amorphous SiO2 surface with 4.1 OH groups per square nanometer, reaction O-H* + O-Ta(OEt)4* → (O)2Ta(OEt)3* + EtOH (later ligand exchange; following O-H* + Ta(OEt)5 → O-Ta(OEt)4* + EtOH; the grafted Ta is bonded to one O and one OH of the surface), simulation cell of area 1.45 nm²
functional: r2SCAN+rVV10
remark: one patch of a glass that a learned potential made
energy of the slab's highest occupied state with respect to vacuum after reaction and desorption of any gaseous byproduct: -6.82 eV
lowest unoccupied eigenvalue of the final-state slab (E_vac = 0, any gas-phase product removed): -1.49 eV
outward dipole of the supercell after the reaction and removal of any gaseous by-product, minus that of the pre-reaction surface: 0.13 e Å